HSE06 on r2SCAN geometries gives a Ga atom (bonded to 5 O; to 4 O without the defect; 3.39 Å from the defect) at an O vacancy holding one H (charge +1; as H on metal; the missing O was bonded to 2 Ga and 1 Zn; nearest metals Ga at 1.7 Å, Zn at 2.0 Å, Ga at 2.9 Å, Zn at 3.1 Å and Ga at 3.4 Å) in amorphous Ga-Zn oxide (Ga:Zn = 1:5) (remark: such values missed their lab check; a learned potential made the glass) a quadrupole coupling C_Q of ⁷¹Ga of -24.0 MHz.
LAK on r2SCAN geometries predicts that a Ga atom (with a share of the trapped electrons; neighbours O at 1.85, 1.89 and 1.91 Å; nearest metal Ga at 2.44 Å; 1.5 Å from the defect) at an O vacancy (charge 0; the missing O was bonded to 2 Ga and 1 Zn; nearest metals Ga at 1.2 Å, Ga at 1.5 Å, Zn at 2.7 Å, Ga at 3.5 Å and Zn at 3.6 Å) in gallium zinc oxide (amorphous, 2 Ga per 1 Zn) (remark: such values missed their lab check; a learned potential made the glass; includes a lasting rearrangement of the glass) has a quadrupole coupling C_Q of ⁷¹Ga of -22.9 MHz and a field-gradient asymmetry η of 0.34.
LAK on r2SCAN geometries gives a Ga atom (bonded to 4 O; 3.13 Å from the defect) at an O vacancy with one H 3.6 Å away (charge -1; as H on metal; the missing O was bonded to 2 In and 1 Zn; the metals nearest to the vacant site are Zn at 1.4 Å, Ga at 1.5 Å, In at 2.4 Å, Zn at 2.9 Å and Zn at 3.5 Å) in InGaZnO4 (amorphous, quench rate = 3 K/ps) (remark: such values missed their lab check; a learned potential made the glass; metals trap two of the electrons, and in HSE06 such forms are almost never as stable as charge +1) a quadrupole coupling C_Q of ⁷¹Ga of -12.6 MHz.
r2SCAN predicts that a Ga atom (bonded to 5 O; to 4 O without the defect; 2.52 Å from the defect) at interstitial H (charge -1; as a hydroxyl; nearest metals Ga at 2.3 Å, Ga at 2.5 Å, Ga at 2.5 Å, Ga at 2.6 Å and Ga at 2.7 Å) in a-In–Ga–Zn–O with cation ratio In:Ga:Zn = 1:4:1 (remark: such values missed their lab check; a learned potential made the glass; it may ionize in a larger cell; metals trap two of the electrons, and in HSE06 such forms are almost never as stable as charge +1) has a quadrupole coupling C_Q of ⁷¹Ga of 17.4 MHz and a field-gradient asymmetry η of 0.72.
LAK on r2SCAN geometries gives a Ga atom (neighbours O at 1.81, 1.86 and 1.93 Å; H at 1.58 Å; nearest metal Ga at 3.18 Å; 1.58 Å from the defect) at an O vacancy holding one H (charge -1; as H on metal; the missing O was bonded to 2 In and 1 Ga; nearest metals Ga at 1.6 Å, In at 2.4 Å, In at 2.5 Å, Ga at 3.2 Å and Ga at 3.4 Å) in indium gallium oxide (amorphous, 1 In per 2 Ga) (remark: such values missed their lab check; a learned potential made the glass; metals trap two of the electrons, and in HSE06 such forms are almost never as stable as charge +1; includes a lasting rearrangement of the glass; the sign means little, as η is near 1) a quadrupole coupling C_Q of ⁷¹Ga of -22.1 MHz and a field-gradient asymmetry η of 0.94.
HSE06 on r2SCAN geometries gives a Ga atom (bonded to 4 O; 3.22 Å from the defect) at interstitial H (charge +1; as a hydroxyl; nearest metals Zn at 2.3 Å, In at 2.6 Å, Ga at 2.8 Å, Zn at 2.9 Å and Ga at 2.9 Å) in amorphous In-Ga-Zn oxide (In:Ga:Zn = 1:3:2) (remark: such values missed their lab check; a learned potential made the glass; includes a lasting rearrangement of the glass) a quadrupole coupling C_Q of ⁷¹Ga of 22.0 MHz.
r2SCAN gives a Ga atom (bonded to 4 O; 2.87 Å from the defect) at an O vacancy (charge 0; the missing O was bonded to 3 Ga; nearest metals Ga at 1.5 Å, Ga at 1.8 Å, Ga at 2.4 Å, Ga at 2.9 Å and In at 3.6 Å) in amorphous In-Ga oxide (In:Ga = 1:5) (remark: such values missed their lab check; a learned potential made the glass) a quadrupole coupling C_Q of ⁷¹Ga of 13.4 MHz and a field-gradient asymmetry η of 0.60.
LAK on r2SCAN geometries predicts that a Ga atom (bonded to 4 O at 1.83 to 1.87 Å) in a-In–Ga–Zn–O with cation ratio In:Ga:Zn = 1:3:6 (defect-free quenched configuration #8) (remark: such values missed their lab check; a learned potential made the glass) has a quadrupole coupling C_Q of ⁷¹Ga of 14.0 MHz.
LAK on r2SCAN geometries gives a Ga atom (bonded to 4 O at 1.83 to 1.93 Å) in Ga2O3 with an amorphous structure (defect-free quenched configuration #6) (remark: such values missed their lab check; a learned potential made the glass) a quadrupole coupling C_Q of ⁷¹Ga of 17.1 MHz.
LAK on r2SCAN geometries predicts that a Ga atom (bonded to 5 O; 2.45 Å from the defect) at an O vacancy holding two H (charge +2; as one H on metal and a hydroxyl; the missing O was bonded to 2 Ga and 1 Zn; nearest metals Ga at 1.7 Å, Ga at 1.9 Å, Zn at 2.3 Å, Zn at 2.7 Å and Ga at 3.4 Å) in gallium zinc oxide (amorphous, 1 Ga per 1 Zn) (remark: such values missed their lab check; a learned potential made the glass) has a quadrupole coupling C_Q of ⁷¹Ga of -19.6 MHz.
r2SCAN with semicore states gives a Ga atom (bonded to 4 O at 1.81 to 1.89 Å) (the 3rd highest in coupling of 3 such) in a-In–Ga–Zn–O with cation ratio In:Ga:Zn = 2:3:1 (defect-free quenched configuration #4) (remark: such values missed their lab check; a learned potential made the glass) a quadrupole coupling C_Q of ⁷¹Ga of -23.2 MHz.
LAK on r2SCAN geometries gives a Ga atom (bonded to 4 O at 1.83 to 1.92 Å) in a-In–Ga–Zn–O with cation ratio In:Ga:Zn = 3:2:1 (defect-free quenched configuration #8) (remark: such values missed their lab check; a learned potential made the glass) a quadrupole coupling C_Q of ⁷¹Ga of 19.1 MHz.